First-principles data

Compound	Space group	Case	expt.	Method	Remark	Result
LiNi5Sn3	P3m1	(0001) surface	-	r²SCAN	on the Ni side of (0001), C next to Ni, O to Ni and Sn	barrier to splitting adsorbed CO2 in r2SCAN 1.41 eV; barrier to splitting gaseous CO2 in r2SCAN 1.32 eV; energy of CO2's fragments side by side in r2SCAN 0.56 eV; transition-state energy for splitting CO2 in r2SCAN 1.32 eV
LiNb12C9S6	P-31m	-	-	r²SCAN	-	density 6.10 g/cm³; energy above competing phases 9 meV/atom; cohesive energy 6.80 eV/atom; states at Fermi level 0.10 per eV per atom
Ti$_3$Sn$_{12}$TeO$_{32}$	Fmmm, orthorhombic	-	-	r2SCANh	-	net moment 0.0 μB per atom
potassium tantalum vanadium nitride (K$_2$TaVN$_4$)	Pbca, orthorhombic	(102) surface	-	r²SCAN	-	ionization potential 3.0 eV
FeSn3	Cmce	-	-	r²SCAN	-	density 7.49 g/cm³; energy above competing phases 160 meV/atom; cohesive energy 3.45 eV/atom; states at Fermi level 0.41 per eV per atom
indium tantalum fluoride (InTaF$_6$)	R$\bar{3}$, rhombohedral	-	-	r²SCAN	-	energy of formation -3.1 eV per atom
LuZrGa4	I-4m2	-	-	r²SCAN	-	bulk modulus 90 GPa
cesium sodium tantalum telluride (Cs$_2$NaTaTe$_4$)	P4$_2$/nnm, tetragonal	-	-	r2SCAN+rVV10	-	density 4.88 g/cm³; energy above competing phases 64 meV/atom; cohesive energy 3.53 eV/atom
Y-Al compound Y$_3$Al	Cmcm, orthorhombic	-	-	r²SCAN	-	density 4.18 g/cm³; energy above competing phases 67 meV/atom; cohesive energy 4.17 eV/atom; states at Fermi level 0.73 per eV per atom
LaBN2	R-3c	(10-11) surface	-	r2SCAN+rVV10	-	surface energy 1.4 J/m²
tin disulfide (SnS$_2$)	Ibam, orthorhombic	-	SnS2 (P-3m1): cohesive energy = 3.49 eV per atom (heats of formation); SnS2 (berndtite, P-3m1): density = 4.5 g/cm³ (synthetic)	r2SCAN+rVV10	-	density 3.49 g/cm³; energy above competing phases 157 meV/atom; cohesive energy 3.57 eV/atom
Cd$_3$TeS$_2$	Fdd2, orthorhombic	-	-	r2SCAN+rVV10	-	volume 28 Å³ per atom
ScFe3Si2	P6/mmm	(21-32) surface	-	r²SCAN	-	work function 4.2 eV
KLaTeO$_5$	Pnma, orthorhombic	-	-	r²SCAN	-	computed least direct gap 2.51 eV
CdAl3PbAs5	P1	(232) surface	-	r²SCAN	-	surface energy 0.7 J/m²
lithium aluminum germanide (LiAlGe)	F$\bar{4}$3m, cubic	-	-	HSE06	-	computed band gap 0.4 eV
ruthenium platinum arsenide (Ru$_2$Pt$_{12}$As$_7$)	R$\bar{3}$, rhombohedral	-	-	the learned potential PET-MAD, at its own relaxed structure and not DFT's	-	volume in a learned potential, at its own relaxed structure 16.75 Å³ per atom; formation energy in a learned potential, at its own relaxed structures -0.153 eV per atom; energy above rivals in a learned potential, at its own relaxed structures 165 meV per atom
rubidium mercury cadmium telluride (Rb$_2$HgCd$_2$Te$_4$)	Ibam, orthorhombic	-	-	G0W0 with spin-orbit coupling	-	computed band gap 2.2 eV
SrCuZnGaS4	P31	-	-	HSE06	-	computed band gap 2.9 eV
magnesium gold indium sulfide (Mg$_2$AuInS$_4$)	Pmn2$_1$, orthorhombic	-	-	HSE06	-	computed band gap 2.2 eV
copper germanium telluride (Cu$_2$GeTe$_3$)	Imm2, orthorhombic	-	-	r²SCAN	-	volume 27 Å³ per atom
BaLa$_3$Sb$_2$Te$_2$	P4/mmm, tetragonal	-	-	r2SCAN+rVV10	-	density 6.03 g/cm³; energy above competing phases 70 meV/atom; cohesive energy 4.90 eV/atom; states at Fermi level 0.31 per eV per atom
In$_4$ZrSe$_2$S$_6$	R3m, rhombohedral	Ag interstitial defect ($\mathrm{Ag_{i}}$)	-	r2SCAN+rVV10	-	volume that one added Ag atom takes up 17.8 Å³; change of the cell's net moment with one Ag atom added 0.00 μB
Cd2SiO4	Fd-3m	-	-	r²SCAN	-	volume 12 Å³ per atom
YHfRu2	Fm-3m	-	-	r²SCAN	-	density 10.82 g/cm³; energy above competing phases 52 meV/atom; cohesive energy 6.32 eV/atom; states at Fermi level 0.40 per eV per atom
Ni2Pt	I41/amd	neutral Ni vacancy, Ni-rich	-	r²SCAN	-	defect formation energy 1.1 eV
ZrSiO	P4/nmm, tetragonal	-	-	r²SCAN	-	energy of formation -1.9 eV per atom
europium iron oxide (Eu$_3$FeO$_6$)	Cmc2$_1$, orthorhombic	-	-	r2SCAN+U	-	computed band gap 0.3 eV
Zr2CoAl3	P63/mmc	-	-	r²SCAN	-	bulk modulus 128 GPa
Mn-Bi compound Mn$_2$Bi	Cmcm, orthorhombic	-	-	r²SCAN	-	net moment 0.0 μB per atom
lutetium gold scandium oxide (LuAu$_7$Sc$_6$O$_{14}$)	P6$_3$/m, hexagonal	-	-	r²SCAN	-	net moment 0.0 μB per atom
Rh$_{11}$PdIn$_{20}$Ga$_4$Te$_4$	Amm2, orthorhombic	-	-	r²SCAN	-	energy of formation -0.4 eV per atom